Task: estimate the optB86b-vdW on r2SCAN geometries result for yttrium impurity atoms dissolved in W₂C in P3̄1m (chemical potentials bounded by the elemental phases or spontaneous vacancy formation, competing compounds not considered) (remark: the same calculation in r2SCAN missed its lab check).
Answer: Q (V_W mechanism, equilibrium, W-rich, from the most stable site) 4.58 eV and Q (V_W mechanism, equilibrium, C-rich, from the most stable site) 4.50 eV